DFT results

Formula	Functional	Molybdenum-nitrogen distance in the activated complex (bond being broken) [Å]	TS imaginary mode frequency with a frozen slab (absolute value) [cm-1]	q_ads(TS), net Bader charge [e]	Zero-point energy correction to the forward activation energy [eV]
*MoO(NH3)Cl2 → *MoOCl2 + *NH3 on β-Mo2N(001) (Mo/N-terminated)	rev-vdW-DF2	2.50	139	-0.95	-0.04